## α-quartz SiO₂(0001) with a silanol number of 9.7 OH/nm² (all geminal), etch step (*O)2SiF2 + CF4(g) → (*O)SiF3 + *OCF3 (CF4 breaking the Si-O back bond), 1.44 nm² cell
HSE06-D3(BJ)//r2SCAN+rVV10 with a CCSD(T) cluster correction results
remark: not checked against measurements
initial-state adsorption energy E_ad (negative for binding): -0.13 eV
reaction energy from separated reactants to product: 2.01 eV

## amorphous InGaZnO4 of low density (5.24 g/cm³), O atom (bonded to 1 In, 1 Ga and 2 Zn; to 1 In, 1 Ga and 1 Zn without the defect; 3.48 Å from the defect) at interstitial H (charge -1; as a hydroxyl; nearest metals Zn at 2.7 Å, In at 2.7 Å, Ga at 3.0 Å, Ga at 3.1 Å and In at 3.2 Å)
r2SCAN meta-GGA results
remark: not checked against measurements; a learned potential made the glass; metals trap two of the electrons, and in HSE06 such forms are almost never as stable as charge +1; includes a lasting rearrangement of the glass; without the cell's charged background, about 0.2 eV higher per unit of positive charge; with the core hole its sign may differ
initial-state ΔBE(O 1s) vs. the O mean in the defect-free film: 0.04 eV
initial-state O 1s core-level binding energy shift relative to the same atom in the defect-free structure: 0.02 eV

## (2×1)-reconstructed Si(100) carrying one H on every dimer atom, etch step (*Si)2Si(OH)2 + HF(g) → (*Si)SiF(OH)2 + *SiH (HF breaking the Si-Si back bond; once the site has reacted with 1 H2O), 1.18 nm² cell
transition-state theory on r2SCAN+rVV10 results
remark: this method missed its lab check on barriers
base-10 logarithm of the forward rate per unoccupied site in s⁻¹, from the gas at 1 Torr, 25 °C: -13.5
base-10 logarithm of the forward rate per unoccupied site in s⁻¹, from the gas at 1 Torr, 250 °C: -6.7
base-10 logarithm of the forward rate per unoccupied site in s⁻¹, from the gas at 1 Torr, 600 °C: -2.9
log10 of the surface reaction rate constant in s⁻¹ at 25 °C, from the adsorbed state: -10.3
log10 of the surface reaction rate constant in s⁻¹ at 250 °C, from the adsorbed state: -0.5
log10 of the surface reaction rate constant in s⁻¹ at 600 °C, from the adsorbed state: 4.7

## HfO₂ (hafnium oxide) (space group Pca2₁), V(O), charge -1, spin 1/2, on the O site with 4 Hf at a mean 2.18 Å, about C1 symmetry, nucleus: Hf with 6 O at 2.04 to 2.23 Å, 3.38 Å from the atom with the most spin
r2SCAN on HSE06 geometries results
remark: hardly checked against measurements for such a metal; the electron may be partly the host's own; the orbital term is left out, and may be large; the isotropic part lacks core polarization
A_iso(¹⁷⁷Hf): 78.1 MHz
b(¹⁷⁷Hf) in A∥ = a + 2b: 5.31 MHz

## bare Ru(0001) slab, surface Ru atom (bonded to 9 Ru, and to Si of the adsorbate; level with the adsorbate-free surface's top heavy atom) beside reacted SiMe2Cl2 (split into C2H6ClSi (on Ru) and Cl (on Ru)), coverage 0.99 per nm²
r2SCAN+rVV10 results
remark: other products may be lower
shortest Ru–Ru bond: 2.59 angstrom
longest Ru-Ru bond distance: 2.73 angstrom
r(Ru_surf–Si_ads): 2.34 angstrom

## Mg in place of one Mo atom 4.6 Å below the Mo(100) surface
r2SCAN+rVV10 on rescaled rev-vdW-DF2 geometries results
remark: the same calculation in rev-vdW-DF2 missed its lab check on pure metals; run without spin, though it may be magnetic
Mg-for-Mo substitution energy vs. solid magnesium and molybdenum: 1.35 eV